Simulation summary

| Formula | Case | Method | Remark | Molecular adsorption energy (negative if bound) [eV] |
|---|---|---|---|---|
| amorphous SiO2 with 4.1 OH per nm² | butanal adsorbed, 1.45 nm² cell | r2SCAN+rVV10 | not checked against measurements; one patch of a glass that a learned potential made; the slab has a lower form | -1.19 |
| amorphous Si3N4 with 4.3 NH2 and 4.3 NH per nm² | tricarbonyl(2,3-dimethylbutadiene)ruthenium adsorbed on a full inhibitor layer of acetylacetone (enol) (bound by Hacac + NH2* → C5H7O2* + NH3; 3.4 per nm²), less one molecule per cell,, 1.16 nm² cell | HSE06-D3(BJ)//r2SCAN+rVV10 | not checked against measurements; one patch of a glass that a learned potential made; the slab has a lower form | -0.71 |
| bare TiN(100) slab | butyltrihydroxysilane adsorbed, 1.16 nm² supercell | RPBE//r2SCAN+rVV10 | not checked against measurements | 0.21 |
| bare W(110) slab | tetrakis(dimethylamido)hafnium adsorbed on a full inhibitor layer of pyrrole (bound by pyrrole → C4H4N* + ½ H2; 4.7 per nm²), 1.48 nm² supercell | rev-vdW-DF2//r2SCAN+rVV10 | not checked against measurements | -0.91 |
| bare Ru(0001) slab | tetrakis(dimethylamido)hafnium adsorbed on a full inhibitor layer of 1-hexyne (bound by BuCCH → C6H9* + ½ H2; 6.3 per nm²), less one molecule per cell,, 1.57 nm² supercell | rev-vdW-DF2//r2SCAN+rVV10 | not checked against measurements | -0.51 |
| AlN(0001) with 0.75 ML NH<sub>2</sub> + 0.25 ML NH<sub>3</sub> on the surface Al atoms | butanethiol adsorbed, 1.00 nm² supercell | ωB97M-V//r2SCAN+rVV10 | not checked against measurements; the polar slab has an unscreened field | -0.57 |
| bare Co(0001) slab | MoO2Br2 adsorbed, 0.84 nm² supercell | optB88-vdW//r2SCAN+rVV10 | not checked against measurements; the adsorbed molecule has a nearly broken bond | -2.54 |
| bare Si(100) in the p(2×2) buckled-dimer reconstruction | Ge2H6 adsorbed, 1.18 nm² supercell | optB88-vdW//r2SCAN+rVV10 | not checked against measurements | -0.77 |
| Cu2O(100) with 5.6 bridging OH per nm² (a model of copper's native oxide) | tricarbonyl(trimethylenemethane)ruthenium adsorbed on a full inhibitor layer of bis(dimethylamino)dimethylsilane (bound by SiMe2(NMe2)2 + H* → SiC4H12N* + C2H7N; 1.4 per nm²), 1.43 nm² cell | r2SCAN+rVV10 | not checked against measurements | -0.71 |
| amorphous Al2O3 with 7.2 OH per nm² | (1-ethyl-1,4-cyclohexadiene)(ethylbenzene)ruthenium adsorbed, 1.11 nm² cell | HSE06-D3(BJ)//r2SCAN+rVV10 | not checked against measurements; one patch of a glass that a learned potential made; the slab has a lower form | -1.36 |
| bare Mo(110) slab | tetrakis(dimethylamido)hafnium adsorbed on a full inhibitor layer of (dimethylamino)trimethylsilane (bound by SiMe3(NMe2) → SiC5H14N* + ½ H2; 2.0 per nm²), 1.54 nm² supercell | optB88-vdW//r2SCAN+rVV10 | not checked against measurements | -0.78 |
| amorphous HfO<sub>2</sub> with 6.7 OH/nm² | HfCl4 adsorbed on a full inhibitor layer of acetic acid (bound by AcOH + OH* → C2H3O2* + H2O; 6.7 per nm²), less one molecule per cell,, 1.19 nm² supercell | rev-vdW-DF2//r2SCAN+rVV10 | not checked against measurements; one patch of a glass that a learned potential made | -1.39 |
| bare Cu(111) slab | MoCl5 adsorbed on a full inhibitor layer of acetic acid (bound by AcOH → C2H3O2* + ½ H2; 6.7 per nm²), 1.48 nm² supercell | optB88-vdW//r2SCAN+rVV10 | not checked against measurements; the adsorbed precursor is ionized, so this holds only at about one per cell | -1.18 |
| SiC (4H polytype, (0001) surface, one OH bound to each top Si) | (dimethylamino)trimethylsilane adsorbed, 0.98 nm² supercell | r2SCAN+rVV10 | not checked against measurements; on the hexagonally stacked one of this polytype's two terraces | -0.64 |